{"formula": "Ba4Mg5La", "sg": "P4/mmm", "case": "neutral Ba on the La site, cell size N_atoms = 40", "xc": "r2SCAN+D4", "DOS within ~0.4 eV of EF [states/eV per atom]": 0.946}
{"formula": "PdAgCu4Sn2", "sg": "Pm", "case": "neutral Pd on the Ag site, 32-atom cell, chemical potentials of the pure elements", "xc": "SG4", "remark": "doubtful: it includes the strain energy of another functional's geometry", "ΔEf [eV]": -0.81}
{"formula": "Cs2NaTlF6", "sg": "Fm-3m", "case": "substitutional Au on the Tl site, 1 of 4 replaced", "xc": "DFT-r2SCAN", "total spin magnetic moment of the cell [μB]": 2, "largest on-site spin moment [μB]": 1.086}
{"formula": "TiTa", "sg": "P4/nmm", "case": "(001) surface, 6.4 Å film", "xc": "vdW-DF3-opt1", "work function φ [eV]": 3.49}